First-principles data

At the DFT (PBE) level, GaAl3P2As2 in Fmm2 shows an enthalpy of mixing ΔH_mix from the P-4m2 end members Al2PAs and Ga2PAs of 2.425 meV atom⁻¹.